Calculated properties

Compound & Symmetry & Theory & Result \\
\hline
HgMgS2 & P3m1 & GW (G0W0 from PBE) & calculated band-gap energy 1.54 eV \\
In$_{2}$AlSe$_{2}$P$_{2}$ & C2/m & r2SCAN meta-GGA & E$_{f}$ -0.29 eV/atom \\